Formula	Case	Theory	Shortest distance from the molecule's H to the surface's Zr [Å]	Net Bader charge of the adsorbed molecule [e]
hydroxylated monoclinic ZrO2(-111), with 4.5 bridging OH per nm², carrying the product of O-H* + MoOCl4 → O-MoOCl3* + HCl	H2 adsorbed, 1.33 nm² cell	r2SCAN+rVV10	2.60	0.01